Calculated properties

At the dielectric-dependent PBE0 level, a Ti0.6La0.4O1.1N0.47 gate dielectric on GaN (remark: a learned potential made the glass) shows a calculated forbidden gap width of the dielectric of 3.725 eV.
According to r2SCAN+rVV10 with HSE06 band edges, a cubic CdSe(110)/CdZnTe2(100) [zincblende (110)] heterostructure, lattice match 3 (remark: this method missed its lab check) has a valence band discontinuity ΔEv (positive if higher in CdSe) of -0.72 eV and a conduction band discontinuity ΔEc (positive if higher in CdSe) of -0.86 eV.
According to r2SCAN+rVV10 with HSE06 band edges, monolayer PdSe2 on Ti2CCl2 (remark: this method failed a lab check: a barrier's change between two contacts, against spectra) has an Ec − EF at the interface of 0.988 eV and an EF − Ev at the interface of 1.257 eV.
According to r2SCAN+rVV10, Pb(001)/Pt2Si(101) has an ideal work of separation (W_sep) of 1.72 J/m2, an adhesion work (no more than twice the surface energy of the metal) of 0.93 J/m2, a contact angle θ of 0 degrees and a vertical distance across the interface of 2.06 Å.
At the r2SCAN+rVV10 with HSE06 band edges level, Pd(111)/LaScO3(001) shows an Ec − EF at the interface of 3.01 eV.
According to a dielectric-dependent hybrid + spin-orbit coupling, the interface of LaYO3 with LaScxLu1−xO3 (x = 0.25) (substrate: LaSc0.25Lu0.75O3(001)) has a valence band discontinuity ΔEv (positive if higher in LaYO3) of -0.424 eV, a calculated Eg(LaYO3) of 6.877 eV and a calculated Eg(LaSc0.25Lu0.75O3) of 6.296 eV.
According to r²SCAN, amorphous Y0.8Ta0.2O1.7 on SiGe3 (remark: a learned potential made the glass; this method failed its lab check) has an insulator mass density ρ of 5.761 g cm⁻³ and an optical dielectric constant of the insulator of 3.906.
At the r²SCAN level, Hf2Si/Ge(111) shows an interface energy E_int of 0.69 J/m2.
At the r2SCAN with hybrid band edges level, a Ga0.6Ge0.4O1.7 gate dielectric on GaN (remark: a learned potential made the glass) shows a ΔEv (barrier for holes from GaN into Ga0.6Ge0.4O1.7) of 1.673 eV.
At the r2SCAN+rVV10 level, Pm-3m Ba3SnO(100) on P4mm BaTiO3(110) (remark: this method failed a lab check: work of separation) shows a separation work of 1.34 J/m2.
According to HSE06, C substituting for Si at the WSi2(110)/Si(111) interface (at a coverage of 1.95 × 10¹⁴ atoms cm⁻²) (remark: a lone dopant may differ; an idealized interface; the same calculation in r2SCAN failed its lab check) has an n-type SBH of 0.88 eV and a SBH for holes of 0.28 eV.
According to r2SCAN+rVV10, the LaBi(100)/CaAg(010) interface has a separation work of 0.92 J/m2, a d_min (film–substrate) of 3.07 Å and a contact potential difference Φ(LaBi) − Φ(CaAg) of 1.00 eV.
At the r2SCAN+rVV10 level, Au(001)/V2C(111) shows an ideal work of separation (W_sep) of 3.08 J/m2, an adhesion work (no more than twice the surface energy of the metal) of 2.79 J/m2, a contact angle θ of 0 degrees and a vertical distance across the interface of 1.24 Å.
At the r2SCAN+rVV10 with HSE06 band edges level, a tetragonal HfO2(101)/ScVO4(100) heterostructure shows a valence band discontinuity ΔEv (positive if higher in HfO2) of 0.63 eV and a conduction band discontinuity ΔEc (positive if higher in HfO2) of 2.79 eV.
According to r2SCAN with HSE06 band edges, ZrIr3 on 4H-SiC(000-1) (remark: this method failed its lab check) has an Ec − EF at the interface of 1.41 eV and an EF − Ev at the interface of 1.72 eV.
At the r²SCAN level, Ag3Sn on ZnO(0001) shows an interface energy E_int of 0.93 J/m2.
At the r2SCAN+rVV10 level, the TiSi2(111) (Fddd)/TiC(100) interface shows a separation work of 2.07 J/m2, a d_min (film–substrate) of 1.81 Å and a contact potential difference Φ(TiSi2) − Φ(TiC) of -0.06 eV.
According to HSE06 + spin-orbit coupling, the interface of InxGa1−xP (x = 0.6875) with AlxGa1−xAs (x = 0.8125) (substrate: GaAs(001)) has a conduction band discontinuity ΔEc (positive if higher in Al0.8125Ga0.1875As) of 0.248 eV, a valence band discontinuity ΔEv (positive if higher in In0.6875Ga0.3125P) of 0.048 eV, a calculated Eg(In0.6875Ga0.3125P) of 1.670 eV and a calculated Eg(Al0.8125Ga0.1875As) of 1.967 eV.
According to r2SCAN+rVV10, CuZn(110)/TiSi(001) has an ideal work of separation (W_sep) of 2.76 J/m2, an adhesion work (no more than twice the surface energy of the metal) of 2.76 J/m2, a contact angle θ of 45 degrees and a vertical distance across the interface of 1.66 Å.
According to r2SCAN+rVV10, P213 PtAl(100) on Pm-3m HoHg(100) has a separation work of 3.13 J/m2, a d_min (film–substrate) of 2.66 Å and a contact potential difference Φ(PtAl) − Φ(HoHg) of 1.18 eV.
According to r2SCAN+rVV10 with HSE06 band edges, an InAs(100)/Ca4Al6O13(100) heterostructure has a valence band discontinuity ΔEv (positive if higher in InAs) of 2.89 eV and a conduction band discontinuity ΔEc (positive if higher in InAs) of -2.42 eV.
According to r²SCAN, Si0.75Ge0.25 on (001) Si with Te substitution for either Ge or Si at the interface (at a coverage of 1.69 × 10¹⁴ atoms cm⁻²) (remark: the alloy is an ordered stand-in) has an interface segregation energy E_seg with respect to bulk Si of -0.05 eV, an interface segregation energy with respect to a bulk-like site in Si0.75Ge0.25 of -0.03 eV and an impurity energy in bulk Si0.75Ge0.25 relative to bulk silicon of -0.01 eV.
According to r2SCAN+rVV10, RuAl(110)/YAlO3(100) (remark: this method failed a lab check: a work of adhesion's change between two substrates) has an ideal work of separation (W_sep) of 1.51 J/m2, an adhesion work (no more than twice the surface energy of the metal) of 1.51 J/m2 and a contact angle θ of 116 degrees.
At the r2SCAN+rVV10 level, Fd-3m HfMo2(111) on Fm-3m PrH2(111) shows a separation work of 2.37 J/m2, a d_min (film–substrate) of 1.90 Å and a contact potential difference Φ(HfMo2) − Φ(PrH2) of 2.05 eV.